Calculated properties

Calculations on N at the O position in hafnium dioxide (HfO₂) in Pca2₁ (charge +2, spin 1/2, on the O site with 3 Hf at a mean 2.10 Å, about C1 symmetry, nucleus: Hf with 6 O at 1.99 to 2.28 Å and 1 N at 2.10 Å, 2.1 Å from the atom with the most spin) with HSE06 (remark: the electron may be partly the host's own; the isotropic part lacks core polarization) yield a ¹⁷⁷Hf isotropic hyperfine parameter a_iso of -15.5 MHz and a dipolar ¹⁷⁷Hf hyperfine coupling constant T (A∥ = a_iso + 2T) of 2.08 MHz.
Calculations on a Hf vacancy in HZO (HfZrO₄) in Pc (polar orthorhombic phase, Hf and Zr in alternate (001) planes, charge -3, spin 1/2, about C1 symmetry, nucleus: Hf with 7 O at 2.02 to 2.24 Å, 2.11 Å from the atom with the most spin) with PBEsol on HSE06 geometries (remark: this charge is never the stable one; the isotropic part lacks core polarization) yield a ¹⁷⁷Hf isotropic hyperfine parameter a_iso of -17.2 MHz and a dipolar ¹⁷⁷Hf hyperfine coupling constant T (A∥ = a_iso + 2T) of 1.51 MHz.